DFT results

## clean (110) surface of GaSb, reaction H2O(g) → OH* + H* (dissociative adsorption; OH goes to the Ga atom and H to the Sb atom) at two bonded surface atoms (bare Ga and bare Sb), 1.58 nm² supercell
r2SCAN+rVV10 results
O-Ga bond length of the newly formed bond in the product: 1.80 Å
H-Sb bond length of the newly formed bond in the product: 1.76 Å